Calculated properties

Task: estimate the r2SCAN+rVV10 result for lone niobium adatom on suspended monolayer 1H-MoTe$_{2}$ with one oxygen dopant replacing an Te atom of the upper face (transition-state structure for through-plane migration across the sheet) (remark: the top is a crossing of two electronic states).
Answer: z − z$_{mid}$, with z$_{mid}$ the mid-plane of the sheet -2.73 Å, atoms-in-molecules (AIM) charge on Nb 0.85 e, nearest-neighbour Nb–Te distance 2.58 Å, nearest-neighbour Nb–Mo distance 3.21 Å and deformation energy, E$_{def}$, of the 2D sheet 1.57 eV

Q: What does r2SCAN+rVV10 give for Mn single atom + V_S(top) in free-standing 1T-SnS$_{2}$ monolayer (in its most strongly bound position) (remark: a lower state that displaces an atom of the sheet isn't counted)?
A: The z − z$_{mid}$, with z$_{mid}$ the mid-plane of the sheet is -0.98 Å, the atoms-in-molecules (AIM) charge on Mn is 0.85 e, the μ_Mn (Hirshfeld) is 2.96 μB, the M$_{tot}$ is 3 μB and the nearest-neighbour Mn–Sn distance is 2.55 Å.

Task: estimate the r2SCAN+rVV10 result for one S atom on free-standing monolayer 1H-MoS2 with O in place of one S of the upper face (at the TS for diffusion through the layer) (remark: bonds of the sheet break open; the guest pulls one of the sheet's atoms from its place; changing places with one of the sheet's atoms may be far easier).
Answer: guest height above the sheet's central plane -0.06 Å, partial charge on S (Bader) -0.47 e, PAW-sphere magnetic moment of S 0.00 μB, shortest distance from the guest S to the sheet's S 2.13 Å, shortest distance between the guest S and the Mo atoms of the sheet 2.23 Å and largest sheet-atom displacement 0.87 Å

Task: estimate the r2SCAN+rVV10 result for one Ta atom on free-standing monolayer 1H-MoS2 with one S vacancy in the upper face, at 6% biaxial tension (where it lands from above) (remark: this method missed its lab check).
Answer: z − z$_{mid}$, with z$_{mid}$ the mid-plane of the sheet 1.12 Å